amorphous InGaZnO4 (cooled at 270 K/ps), O atom (bonded to 2 In and 1 Zn; 3.21 Å from the defect) at an O vacancy (charge +2; the missing O was bonded to 2 In and 1 Ga; nearest metals Ga at 2.1 Å, In at 2.4 Å, In at 2.8 Å, Ga at 3.5 Å and In at 3.8 Å) by HSE06 on r2SCAN geometries (remark: such values missed their lab check; a learned potential made the glass; includes a lasting rearrangement of the glass; the sign means little, as η is near 1) → oxygen-17 quadrupolar coupling C_Q 5.86 MHz